{"compound": "β-ZrF4 (100) facet", "system": "ligand transfer F* + SiCl2(CH3)2 → Cl* + SiFCl(CH3)2, which hands Cl to a top Zr atom (originally bonded to 6 F), 1.54 nm² cell", "method": "r2SCAN+rVV10", "new Cl–Zr bond length in the product [Å]": 2.32}